First-principles data

At the rMS-RPBEl level, an Au substitutional on Si (next to 4 Si and 4 Zr) in zirconium disilicide (C2/c) (1-in-20 replacement) shows a DOS near EF (about ±0.4 eV) of 0.236 states/eV per atom.
At the SCAN level, Cl substituting for O (next to 3 Ir) in MoIr3O8 (R-3) (1 in 16) shows a DOS near EF (about ±0.4 eV) of 0.339 states/eV per atom.
According to HSEsol, a neutral Mo-on-Ti antisite defect (site 3 of 3) in Zn₄MoTi₅ (P4/mmm) (40-site supercell) has a DOS near EF (about ±0.4 eV) of 0.495 states/eV per atom.
At the PBEsol+SOC level, a Lu substitutional on vanadium in vanadium dioxide(R) (1-in-8 replacement) shows a DOS near EF (about ±0.4 eV) of 0.469 states/eV per atom, a net magnetic moment of the simulation cell (spin only) of 5.997 Bohr magnetons, a maximum spin magnetic moment on a single atom of 1.020 Bohr magnetons and a maximum absolute local orbital moment of 0.023 Bohr magnetons.
At the GGA-PBEsol level, a Ge substitutional on C in Hf₆C (P3̄1m) (1-in-4 replacement) shows a DOS near EF (about ±0.4 eV) of 0.859 states/eV per atom.
According to GGA-PBEsol, AlCo₈B₃ (P422) has a DOS near EF (about ±0.4 eV) of 1.107 states/eV per atom, a spin polarization near the Fermi level of -49.15 %, a maximum spin magnetic moment on a single atom of 0.961 Bohr magnetons and an enthalpy of mixing ΔH_mix from the I4/mcm end members Co₂B and Co₂Al of 48.87 meV per atom.
According to HSE, a neutral C monovacancy in SnTa₄C₂As (P6̄m2) (32-site supercell) has a DOS near EF (about ±0.4 eV) of 0.313 states/eV per atom.
At the r²SCAN level, Sn₂FeCrCu₄S₈ (I4̄m2) shows a DOS near EF (about ±0.4 eV) of 0.265 states/eV per atom, a spin polarization near the Fermi level of 34.32 % and an enthalpy of mixing ΔH_mix from the P4̄2m end members Cu₂FeSnS₄ and Cu₂CrSnS₄ of 0.556 meV per atom.
At the r2SCAN+rVV10 level, a neutral Ni monovacancy (site 3 of 3) in Ni₃Pt₃Fe₂ (Pmmm) (32-site supercell) shows a DOS near EF (about ±0.4 eV) of 0.598 states/eV per atom, a spin polarization near the Fermi level of -54.69 %, a net magnetic moment of the simulation cell (spin only) of 40.99 Bohr magnetons and a maximum spin magnetic moment on a single atom of 3.448 Bohr magnetons.
At the DFT-LDA level, Ti2Si2MoC5 (R3m) shows a DOS near EF (about ±0.4 eV) of 0.362 states/eV per atom.
According to r²SCAN, a neutral Co-on-Hf antisite in HfIrCoAl (F-43m) (32-atom cell) has a DOS near EF (about ±0.4 eV) of 0.322 states/eV per atom, a spin polarization near the Fermi level of 43.88 %, a net magnetic moment of the simulation cell (spin only) of 13 Bohr magnetons and a maximum spin magnetic moment on a single atom of 2.339 Bohr magnetons.
According to r²SCAN, Nb substituting for Si in ThSi2-type YSi2 (I41/amd) (1 in 20) has a DOS near EF (about ±0.4 eV) of 0.450 states/eV per atom.
According to BEEF-vdW, TlRuTeO₆ (P312) has a DOS near EF (about ±0.4 eV) of 0.389 states/eV per atom, a spin polarization near the Fermi level of -31.77 % and a maximum spin magnetic moment on a single atom of 1.086 Bohr magnetons.
According to HSE, a neutral Ba monovacancy (20-fold site) in Sn₂Pt₇Ba₃ (C2/m) (36-site supercell) has a DOS near EF (about ±0.4 eV) of 0.315 states/eV per atom.
According to r2SCAN+rVV10, a neutral Sc-on-Hf antisite defect (site 1 of 3) in Hf₅ScN₆ (C2/m) (36-site supercell) has a DOS near EF (about ±0.4 eV) of 0.275 states/eV per atom.
According to HSE, an In substitutional on Sb in SnPt₅Sb (P4/mmm) (1-in-4 replacement) has a DOS near EF (about ±0.4 eV) of 0.236 states/eV per atom.
At the HSE level, a Fe substitutional on Si (9-fold site) in diplatinum silicide (P31m) (1-in-9 replacement) shows a DOS near EF (about ±0.4 eV) of 0.197 states/eV per atom, a spin polarization near the Fermi level of 6.29 %, a net magnetic moment of the simulation cell (spin only) of 4.555 Bohr magnetons and a maximum spin magnetic moment on a single atom of 3.787 Bohr magnetons.
At the GGA-PBEsol level, FePd2Mn3Ni9 (Imm2) shows a DOS near EF (about ±0.4 eV) of 1.227 states/eV per atom, a spin polarization near the Fermi level of -7.74 %, a maximum spin magnetic moment on a single atom of 3.154 Bohr magnetons and an enthalpy of mixing ΔH_mix from the Imm2 end members FeMnNi₃ and PdMnNi₃ of -8.895 meV per atom.
According to DFT-LDA, a Ta substitutional on Ni in L12 FeNi₃ (1-in-24 replacement) has a DOS near EF (about ±0.4 eV) of 1.063 states/eV per atom, a spin polarization near the Fermi level of -53.90 % and a maximum spin magnetic moment on a single atom of 2.749 Bohr magnetons.
According to MS-PBEl, a Te substitutional on Se (3-fold site) in Sb₈Se₃ (C2/m) (1-in-9 replacement) has a DOS near EF (about ±0.4 eV) of 0.176 states/eV per atom.
According to HSE, Si substituting for C (site 1 of 2) in Hf8C4N (R-3m) (1 in 8) has a DOS near EF (about ±0.4 eV) of 0.290 states/eV per atom.
According to DFT-LDA, Zn substituting for In in MgAgCuIn (F-43m) (1 in 8) has a DOS near EF (about ±0.4 eV) of 0.223 states/eV per atom.
At the vdW-DF-cx level, W substituting for Ta in Ta2Nb2Mn (I4/mmm) (1 in 10) shows a DOS near EF (about ±0.4 eV) of 0.851 states/eV per atom.
At the DFT-LDA level, SnTi₂Mg (P4/mmm) shows a DOS near EF (about ±0.4 eV) of 1.070 states/eV per atom.